First-principles data

Calculations on Mg2Cd3S3Te2 (R3m) with HSE yield a calculated smallest valence-to-conduction band gap at the same k-point of 1.043 eV.

With HSE, we obtain for GaBP2 (P-4m2) (+1% uniaxial strain along [001], other dimensions held) a calculated smallest valence-to-conduction band gap at the same k-point of 1.559 eV.